First-principles data

Calculations on gaseous VH3⁺ (quartet, rearranged, cation of: vanadium trihydride) with ωB97X-D3(BJ) yield a shortest V-H distance of 1.629 Å.